Within LAK on r2SCAN geometries, an H atom (of a hydroxyl; nearest O at 0.989 and 1.68 Å; its O has Ga at 1.91 Å (which has 4 O), In at 2.08 Å (5 O)) at interstitial H (charge +1; as a hydroxyl; nearest metals Ga at 2.4 Å, Ga at 2.5 Å, In at 2.7 Å, Ga at 2.8 Å and In at 3.5 Å) in amorphous InGaZnO4 with a low mass density of 5.53 g cm⁻³ (remark: such values missed their lab check, which had only other elements; a learned potential made the glass) is found to have a ²H quadrupolar coupling constant (C_Q) of 0.214 MHz and an EFG tensor asymmetry of 0.12.
An H atom (of a hydroxyl; nearest O at 1.012 and 1.62 Å; its O has Zn at 2.10 Å (which has 4 O), In at 2.17 Å (5 O), In at 2.27 Å (5 O)) at an O vacancy holding two H (charge +2; as one H on metal and a hydroxyl; the missing O was bonded to 3 In and 1 Zn; nearest metals Zn at 1.9 Å, In at 2.1 Å, In at 2.2 Å, In at 2.4 Å and In at 3.6 Å) in amorphous In-Ga-Zn oxide (In:Ga:Zn = 4:1:1) was studied in LAK on r2SCAN geometries (remark: such values missed their lab check, which had only other elements; a learned potential made the glass), where its ²H quadrupolar coupling constant (C_Q) equals 0.161 MHz and its EFG tensor asymmetry equals 0.04.